Simulation summary

compound  symmetry  theory  magnetic moment [μ_B/atom]
ordered CdPbAs<sub>1.5</sub>P<sub>0.5</sub>  C2  r2SCAN+rVV10  0.00
bulk Janus 2H-molybdenum sulfoselenide  -  optB86b-vdW  0.00
Ti<sub>8</sub>C<sub>3</sub>N<sub>2</sub>  R-3m  DFT (r2SCAN)  0.00
olivine-type Mn<sub>2</sub>SiS<sub>4</sub>  -  r2SCAN+rVV10  0.00
RhSiTe  Pbca  DFT (r2SCAN)  0.00
Ag<sub>8</sub>Cd<sub>3</sub>Ge<sub>4</sub>TaTe<sub>12</sub>Se<sub>4</sub>  Cm  r2SCAN+rVV10  0.00
AgScSe<sub>2</sub>  P-3m1  hybrid DFT (HSE06)  0.00
Sr<sub>3</sub>Ga<sub>2</sub>O<sub>6</sub>  R3c  DFT (r2SCAN)  0.00